When a 2D sheet of NbSSe (-0.75% biaxial strain in its plane) is calculated with GFN1-xTB (tight binding), the frequency of the lowest Γ-point optical mode (negative values denote imaginary frequencies) is 140.7 cm-1.